According to HSE06, a Si_{Al} center (next to 2 P and 2 Sb) in monoclinic In₂AlPSb₂ in Cm (1 in 6) (remark: doubtful: it includes the strain energy of another functional's geometry) has a substitution energy of 1.9 eV.